Crystal & Symmetry & Case & Theory & Remark & Result \\
\hline
wet-etch step in which aqueous F⁻ breaks the Si-C bond of the SiC or SiCO model cluster Si(OH)$_{3}$-CH$_{2}$SiH$_{3}$ & - & extra explicit waters: 6, etchant: 1 M, mechanism: associative & ωB97M-V/SMD//B3LYP-D4 & this method missed its lab check & gas-phase electronic component of the free-energy barrier at 25 °C 133.8 kJ mol⁻¹; continuum solvation contribution to the Gibbs energy of activation at 25 °C 13.4 kJ mol⁻¹; ZPE part of the Gibbs barrier (25 °C) -13.9 kJ mol⁻¹; thermal enthalpy term in the activation free energy at 25 °C 2.5 kJ mol⁻¹; entropy term (-TΔS) of the free energy barrier at 25 °C -3.7 kJ mol⁻¹ \\
monoclinic HfO$_{2}$ & - & Ti$_\text{i}$, charge +3, spin 1/2, about C1 symmetry, nucleus: Hf with 7 O at 2.02 to 2.28 Å, 3.44 Å from the atom with the most spin & HSE06 & - & integrated spin magnetization in the atom's Voronoi volume 0.003 electrons; d-orbital spin population in the atom's PAW sphere 0.003 electrons \\
Al & Fm-3m, no. 225 & freestanding 0.69 nm (111) film, thickness: 3 atomic layers, adsorbate: O (ordered, top side only), coverage: 7.3 atoms/nm² & r2SCAN & - & adsorption height of O relative to the highest film atom 0.64 Å; shortest O(ads)–Al interatomic distance 1.82 Å \\
gas-phase dissociative ionization e⁻ + Nb(NtBu)H2 → NbH2⁺ (rearranged) + NtBu + 2 e⁻ & - & - & ωB97M-V//ωB97X-D3(BJ) & not checked against measurements; unsure, as CCSD(T) disagrees & thermochemical reaction threshold ΔE(0 K) 12.54 eV \\
amorphous Si$_{3}$N$_{4}$ film surface with NH$_{2}$ and NH site densities of 4.3 and 4.3 nm⁻², respectively & - & bis(cyclopentadienyl)cobalt adsorbed, in-plane cell area 1.16 nm², pressure of the gas 10 Pa & transition-state theory on r2SCAN+rVV10 & not checked against measurements; one patch of a glass that a learned potential made; the slab has a lower form & log₁₀ of the equilibrium fractional surface coverage of the undissociated molecule at 250 °C, reactions excluded -6.6 \\
OH⁻ attack on the phosphosilicate glass (PSG) model cluster PO(OH)$_{2}$-OSi(OH)$_{3}$ in water with rupture of the P–O bond & - & with 3 extra water molecules treated explicitly, 1 mol L⁻¹ etchant, direct pathway involving no adduct & r2SCAN-D4/SMD//B3LYP-D4 & this method missed its lab check & Gibbs free energy of activation ΔG‡ at 25 °C for the greatest climb from the reactants or any previously reached minimum 122.7 kJ mol⁻¹; log₁₀(k$_{TST}$/s⁻¹) per bond (25 °C, [etchant] = 1 M) -8.7 \\
gaseous W(NtBu)2 & - & name: bis(tert-butylimido)tungsten & r2SCAN-D4//ωB97X-D3(BJ) & not checked against measurements & vertical ionisation energy (VIE) 6.46 eV; adiabatic ionisation energy 6.43 eV; E(neutral) − E(anion) with both at the neutral equilibrium geometry 1.04 eV; adiabatic electron affinity E$_{ea}$ 1.26 eV; vertical detachment energy of the anion 1.44 eV \\
amorphous In-Zn mixed oxide with a molar In-to-Zn ratio of 2:1 & - & O atom (bonded to 2 In and 1 Zn at 1.99 to 2.15 Å), defect-free, melt-quenched sample 1 & r2SCAN & such values missed their lab check; a learned potential made the glass & electric quadrupole coupling constant C_Q of the O-17 nucleus 5.37 MHz; EFG asymmetry parameter η 0.13 \\